Simulation summary

Cd2TeSe (P-4m2, tetragonal) by r2SCAN+rVV10 → volumetric mass density 5.71 g cm⁻³, energy above the lowest-energy combination of other phases 15 meV per atom, cohesive energy of the solid 2.57 eV per atom
Mg2CoH5 (P4/nmm) by r²SCAN → volumetric mass density 2.93 g cm⁻³, energy above the lowest-energy combination of other phases -59 meV per atom, cohesive energy of the solid 2.78 eV per atom [experiment: density = 2.882 g/cm³]